DFT results

Calculations on the (001) surface of YTaGe (P4/nmm) with r²SCAN yield a surface energy of 0.97 J/m2. Calculations on the (112) surface plane of ZrTa2Al4 intermetallic (I4/mmm) with r²SCAN yield a work function of 4.29 eV. Calculations on Ca4AuZn3 (P4/mmm) with r²SCAN yield a bulk modulus of 41 GPa. With RPA, on RPBE's structures, we obtain for the (0001) surface of Pd2Sn3 (P63/mmc) an adsorption energy of H in the RPA of 0.37 eV. Calculations on Cs2Ge2S5 (C2/c) with r²SCAN+rVV10 yield a density of 3.39 g/cm³, an energy above competing phases of -43 meV/atom and a cohesive energy of 3.74 eV/atom. With r²SCAN+rVV10, we obtain for the (221) surface of YCu (Pm-3m) a surface energy of 1.44 J/m2. With r²SCAN, we obtain for lanthanum platinum germanide (LaPtGe) (I41md) a mean energy of a set of vacancies of 1.96 eV. Calculations on the (210) surface plane of CrSnSbO6 (P42nm) with r²SCAN+U (remark: may be polar) yield a surface energy of 1.69 J/m2.